Simulation summary

gaseous cyclo[C(CH2CH3)(SiH3)CHCHCHCH]
functional: PBE0-D3(BJ)
nearest-neighbor C-H distance: 1.080 Å
d_max(C-H): 1.09 Å
d_min(C-C): 1.350 Å
longest carbon-carbon bond length: 1.53 Å
bond length d(Si–C): 1.92 Å
nearest-neighbor Si-H distance: 1.480 Å

gaseous HiPr-amd, HiPr-amd: N,N'-diisopropylacetamidine
functional: PBE0-D3(BJ)
nearest-neighbor C-H distance: 1.090 Å
d_max(C-H): 1.10 Å
d_min(C-C): 1.510 Å
longest carbon-carbon bond length: 1.52 Å
nearest-neighbor C-N distance: 1.270 Å
d_max(C-N): 1.45 Å

gaseous CH3CH(CH3)CH3
functional: PBE0-D3(BJ)
nearest-neighbor C-H distance: 1.090 Å
d_max(C-H): 1.10 Å
C-C distance: 1.52 Å

gaseous N(CH3)3
functional: PBE0-D3(BJ)
nearest-neighbor C-H distance: 1.090 Å
d_max(C-H): 1.11 Å
bond length d(C–N): 1.44 Å

gaseous CH3C(O)CHCO
functional: PBE0-D3(BJ)
nearest-neighbor C-H distance: 1.080 Å
d_max(C-H): 1.09 Å
d_min(C-C): 1.320 Å
longest carbon-carbon bond length: 1.51 Å
nearest-neighbor C-O distance: 1.150 Å
d_max(C-O): 1.21 Å

gaseous CH3CHNH
functional: PBE0-D3(BJ)
nearest-neighbor C-H distance: 1.090 Å
d_max(C-H): 1.10 Å
C-C distance: 1.49 Å
bond length d(C–N): 1.26 Å
bond length d(N–H): 1.02 Å

gaseous CH2CHCHCCH2
functional: PBE0-D3(BJ)
nearest-neighbor C-H distance: 1.080 Å
d_max(C-H): 1.09 Å
d_min(C-C): 1.300 Å
longest carbon-carbon bond length: 1.45 Å

gaseous tBu-amd⁺, singlet, rearranged, cation of: the neutral radical of the N,N'-di-tert-butylacetamidinato ligand
functional: ωB97X-D3(BJ)
closest C-H distance: 1.096 Å
shortest C-C distance: 1.491 Å
closest C-N distance: 1.241 Å